Computed values

DFT (PBEsol) run on Cs2HgPo2 in C2/m finished: formation energy = -0.6 eV per atom
DFT (PBEsol) run on In6Rh2Pt in P-3m1 finished: formation energy = -0.2 eV per atom
PET-MAD-S 1.6 (machine-learned potential) run on In2Ga2Al3Sb7 in R3m finished: formation energy = -0.2 eV per atom
BLYP run on Pt5SnSb in P4/mmm (remark: doubtful: it includes the strain energy of another functional's geometry) finished: formation energy = -0.1 eV per atom
HSE06 hybrid DFT run on RbKLi2Cd2Te4 in C222 finished: formation energy = -1.0 eV per atom
PET-OMat-S (machine-learned potential) run on ZnPbSi4N2 in P-6m2 (remark: doubtful: it includes the strain energy of another functional's geometry) finished: formation energy = 0.2 eV per atom
DFT (PBEsol) run on Tl2NiSnTe4 in I-42m (remark: doubtful: it relaxed to a cell whose proportions differ from the given one's by over 8%) finished: formation energy = -0.1 eV per atom
r2SCAN meta-GGA run on Ni2AgSn in F-43m finished: formation energy = 0.2 eV per atom
vdW-DF-cx run on V2MoSe4Te2 in P-6m2 (remark: doubtful: it includes the strain energy of another functional's geometry) finished: formation energy = -0.5 eV per atom
r2SCAN meta-GGA run on WAlGe in I4mm finished: formation energy = 0.0 eV per atom
DFT (PBEsol) run on Ag2AuSb4 in C2/m finished: formation energy = 0.1 eV per atom
vdW-DF-C09 run on BaCdBiF in P4/nmm finished: formation energy = -1.9 eV per atom